DFT results

Crystal & Symmetry & System & Theory & Electronic density of states near the Fermi level (within about 0.4 eV) [states/eV per atom] \\
\hline
SrNi2Zn3 & P6/mmm, No. 191 & Pt-on-Ni substitution, 1-in-12 replacement & mBEEF & 0.462 \\